At the HSE06 level, InAlN2 in P-3m1 shows a computed direct band gap of 2.593 eV and a hole effective mass (harmonic mean over directions) of 0.914 m0. Experiment gives Al0.5In0.5N (alloy, wurtzite, P63mc) an optical gap of 2.56 eV (film, sputtered on sapphire, degenerate n-type 10^20-10^21 cm-3, Burstein-Moss shifted).

At the HSE06+D3 level, δ-gallium selenide (-1.2% uniaxial strain parallel to [1-100]) shows a lattice parameter along the a axis of 3.729 angstrom, a c-axis length of 32.80 angstrom, a theoretical density of 4.965 g/cm³, an average distance from each atom to its closest neighbor of 2.447 angstrom, a min. Se–1NN distance of 2.446 angstrom and a longest Se–neighbour distance in the first coordination sphere of 2.455 angstrom. Experimentally, unstrained GaSe (hexagonal) has a density of 5.03 g/cm³ (300 K). Experimentally, unstrained GaSe (δ, P63mc) has a = 3.755, c = 31.99 Å (single crystal, X-ray diffraction).